Computed values

DFT (PBEsol) predicts that lithium substituting for silver (Li_{Ag}) in La6AuAg intermetallic (C2/m) (1/4 substitution) has a lattice parameter a of 7.442 Å, a lattice parameter b of 7.481 Å, a c-axis length of 9.243 Å, a doped-site bond distance d_avg, averaged over the 8 nearest neighbours of 3.270 Å and a ΔV_atom/V_atom of 0.068 %.

HSE06 hybrid DFT gives Ba2SrCl6 (barium strontium chloride) (Immm) a lattice parameter a of 5.122 Å, a lattice parameter b of 7.247 Å, a c-axis length of 15.31 Å, a crystal density of 3.360 g/cm^3, an average nearest-neighbor distance ⟨dNN⟩ of 3.085 Å and a shortest nearest-neighbor distance of 3.052 Å.

DFT (PBEsol) gives Si substituting for Nb in cubic perovskite BaNbO3 (Pm-3m) (1 in 7) a lattice parameter a of 4.030 Å, a doped-site bond distance d_avg, averaged over the 6 nearest neighbours of 1.860 Å and a ΔV_atom/V_atom of -3.109 %.

r2SCAN meta-GGA gives CaRuB (calcium ruthenium boride) (P4/nmm) a lattice parameter a of 4.001 Å, a c-axis length of 8.030 Å, a crystal density of 3.925 g/cm^3, an average nearest-neighbor distance ⟨dNN⟩ of 2.362 Å and an average bond length from B to its 4 closest atoms of 2.095 Å.

r2SCAN meta-GGA gives KMo6S8 (R-3) a lattice parameter a of 9.342 Å and a c-axis length of 11.70 Å. In the lab, it shows a = 9.24, c = 11.57 Å (rhombohedral, hexagonal axes).

r2SCAN meta-GGA gives Pb substituting for As in SrRh2As2 (I4/mmm) (1 in 10) a lattice parameter a of 4.071 Å, a c-axis length of 12.29 Å, a doped-site bond distance d_avg, averaged over the 4 nearest neighbours of 2.697 Å and a ΔV_atom/V_atom of 2.179 %.

r2SCAN meta-GGA predicts that niobium substituting for hafnium (Nb_{Hf}) in Hf2Zr7 intermetallic (P-62m) (1/6 substitution) has a lattice parameter a of 8.728 Å, a c-axis length of 3.131 Å, a doped-site bond distance d_avg, averaged over the 11 nearest neighbours of 3.129 Å and a ΔV_atom/V_atom of -0.702 %.

DFT (PBEsol) gives Co3Ni4Cu intermetallic (P4mm) a lattice parameter a of 2.452 Å and a c-axis length of 13.98 Å.

r2SCAN meta-GGA gives aluminum substituting for iron (Al_{Fe}) (next to 4 Co and 4 Fe) in Fe7Co2 intermetallic (P-3m1) (1/28 substitution) a lattice parameter a of 4.020 Å, a c-axis length of 7.411 Å, a doped-site bond distance d_avg, averaged over the 8 nearest neighbours of 2.499 Å and a ΔV_atom/V_atom of 0.233 %.

r2SCAN meta-GGA gives lead substituting for silver (Pb_{Ag}) (site 2 of 2) in MgAg2GeSe4 (I-4) (1/8 substitution) a lattice parameter a of 6.170 Å, a c-axis length of 11.20 Å, a doped-site bond distance d_avg, averaged over the 4 nearest neighbours of 2.926 Å and a ΔV_atom/V_atom of 3.121 %.

r2SCAN meta-GGA gives manganese substituting for silver (Mn_{Ag}) in K2AgAs (potassium silver arsenide) (Cmcm) (dopant: Mn, 25%) a lattice parameter a of 10.06 Å, a lattice parameter b of 7.965 Å, a c-axis length of 5.965 Å, a doped-site bond distance d_avg, averaged over the 2 nearest neighbours of 2.439 Å and a ΔV_atom/V_atom of 0.525 %.

r2SCAN meta-GGA gives rhenium substituting for aluminum (Re_{Al}) in CuAlTe2 (copper aluminum telluride) (I-42d) (1/8 substitution) a lattice parameter a of 6.050 Å, a c-axis length of 11.94 Å, a doped-site bond distance d_avg, averaged over the 4 nearest neighbours of 2.589 Å and a ΔV_atom/V_atom of -0.429 %.

DFT (PBEsol) gives SmRuGe (samarium ruthenium germanide) (P4/nmm) a lattice parameter a of 4.267 Å, a c-axis length of 6.705 Å, a crystal density of 8.815 g/cm^3, an average nearest-neighbor distance ⟨dNN⟩ of 2.666 Å and an average bond length from Sm to its 10 closest atoms of 3.140 Å.

HSE06 hybrid DFT predicts that BaHfS3 (R-3c) has a lattice parameter a of 7.088 Å, a c-axis length of 16.98 Å, a crystal density of 5.555 g/cm^3, an average nearest-neighbor distance ⟨dNN⟩ of 2.645 Å and a shortest nearest-neighbor distance of 2.519 Å.

DFT (PBEsol) predicts that platinum substituting for palladium (Pt_{Pd}) in B2 PdCu (Pm-3m) (1/16 substitution) has a lattice parameter a of 2.963 Å, a doped-site bond distance d_avg, averaged over the 8 nearest neighbours of 2.567 Å and a ΔV_atom/V_atom of 0.089 %.

r2SCAN meta-GGA gives IrCu8 intermetallic (I4/mmm) a lattice parameter a of 7.636 Å and a c-axis length of 3.663 Å.

DFT (PBEsol) gives Cr2Co2C (chromium cobalt carbide) (C2/m) a lattice parameter a of 4.569 Å, a lattice parameter b of 2.643 Å, a c-axis length of 8.338 Å, a crystal density of 7.848 g/cm^3, an average nearest-neighbor distance ⟨dNN⟩ of 2.134 Å and an average bond length from Co to its 12 closest atoms of 2.554 Å.

r2SCAN meta-GGA predicts that La2Pt3Zn2 intermetallic (P21/m) has a lattice parameter a of 4.132 Å, a lattice parameter b of 7.473 Å and a c-axis length of 9.739 Å.

r2SCAN+D3(BJ) gives phosphorus substituting for antimony (P_{Sb}) (site 3 of 4) in Bi2Sb4Se4Te5 (P1) (1/8 substitution) a lattice parameter a of 4.189 Å, a lattice parameter b of 10.42 Å, a c-axis length of 11.08 Å, a doped-site bond distance d_avg, averaged over the 6 nearest neighbours of 2.944 Å and a ΔV_atom/V_atom of -1.001 %.

r2SCAN meta-GGA predicts that Rb (I4/mmm) has a lattice parameter a of 5.848 Å, a c-axis length of 5.553 Å, a crystal density of 1.495 g/cm^3, an average nearest-neighbor distance ⟨dNN⟩ of 4.981 Å and a shortest nearest-neighbor distance of 4.981 Å. In the lab, Rb (cubic, Im-3m) shows a density of 1.53 g/cm³.

r2SCAN meta-GGA gives bismuth substituting for tellurium (Bi_{Te}) (site 3 of 3) in Cd5HgTe6 (cadmium mercury telluride) (P1) (1/18 substitution) a lattice parameter a of 6.554 Å, a lattice parameter b of 8.027 Å, a c-axis length of 9.291 Å, a doped-site bond distance d_avg, averaged over the 4 nearest neighbours of 2.830 Å and a ΔV_atom/V_atom of 0.227 %.

r2SCAN meta-GGA gives Zn4P6N12S (I-43m) a lattice parameter a of 8.177 Å. Measurements on it find a = 8.227 Å (cubic).

r2SCAN meta-GGA gives titanium substituting for niobium (Ti_{Nb}) in Nb2Mo2C3 (niobium molybdenum carbide) (C2/m) (1/8 substitution) a lattice parameter a of 10.32 Å, a lattice parameter b of 3.106 Å, a c-axis length of 5.350 Å, a doped-site bond distance d_avg, averaged over the 5 nearest neighbours of 2.162 Å and a ΔV_atom/V_atom of -1.019 %.

r2SCAN meta-GGA predicts that Cs2GeSb2 (C2/c) has a lattice parameter a of 10.81 Å, a lattice parameter b of 15.44 Å and a c-axis length of 7.214 Å.

HSE06 hybrid DFT predicts that SrSe (P63/mmc) has a lattice parameter a of 4.318 Å, a c-axis length of 7.663 Å, a crystal density of 4.470 g/cm^3, an average nearest-neighbor distance ⟨dNN⟩ of 3.144 Å and an average bond length from Sr to its 6 closest atoms of 3.144 Å. In the lab, SrSe (phase not stated) shows a density of 4.54 g/cm³ (cubic).

r2SCAN meta-GGA predicts that Hf3Co2Ni4Si6 (C2/m) has a lattice parameter a of 10.34 Å, a lattice parameter b of 3.714 Å and a c-axis length of 11.15 Å.

DFT (PBEsol) gives cobalt substituting for aluminum (Co_{Al}) (12-fold site) in Mn3Al10 intermetallic (P63/mmc) (1/20 substitution) a lattice parameter a of 7.390 Å, a c-axis length of 7.771 Å, a doped-site bond distance d_avg, averaged over the 12 nearest neighbours of 2.489 Å and a ΔV_atom/V_atom of -1.021 %.

DFT (PBEsol) gives Co substituting for Pt in La2PtPd5 (Pbam) (1 in 4) a lattice parameter a of 5.865 Å, a lattice parameter b of 11.73 Å, a c-axis length of 4.151 Å, a doped-site bond distance d_avg, averaged over the 12 nearest neighbours of 2.905 Å and a ΔV_atom/V_atom of -0.457 %.

r2SCAN meta-GGA gives CrMn2Co intermetallic (Fm-3m) (remark: doubtful) a lattice parameter a of 5.880 Å.

r2SCAN meta-GGA predicts that sulfur substituting for selenium (S_{Se}) (next to 1 Pb and 5 Sn) in PbSn3Se4 (lead tin selenide) (Cmmm) (1/16 substitution) (remark: doubtful: the cells may differ in a second way, such as a distortion that only some of them made, so their differences needn't come from the stated change) has a lattice parameter a of 8.561 Å, a lattice parameter b of 12.18 Å, a c-axis length of 4.278 Å, a doped-site bond distance d_avg, averaged over the 6 nearest neighbours of 2.973 Å and a ΔV_atom/V_atom of 0.146 %.

r2SCAN meta-GGA predicts that Sb substituting for Ge (next to 2 Ge and 2 Sn) in SnGe (P-4m2) (1 in 16) has a lattice parameter a of 4.371 Å, a c-axis length of 12.33 Å, a doped-site bond distance d_avg, averaged over the 4 nearest neighbours of 2.789 Å and a ΔV_atom/V_atom of 2.059 %.

r2SCAN meta-GGA gives La2ScTe2S2 (I4/mmm) a lattice parameter a of 4.838 Å and a c-axis length of 16.47 Å.